Calculated properties

Crystal; Space group; System; Functional; Result
CoNi₂Ru; #216; -; PBE; formation energy from the elements 0.23 eV/atom
Janus SSeSn; #156; -; GW (G0W0@PBE); calculated minimum direct energy gap 1.836 eV
CdS₆Zn₅; #160; -1% uniaxial strain along [0001]; PBEsol; average Poisson strain 0.275 %
Cd₄SSe₅Zn₂; #156; -1.5% biaxial strain in the (0001) plane; r2SCAN; CBM effective mass 0.11 m_0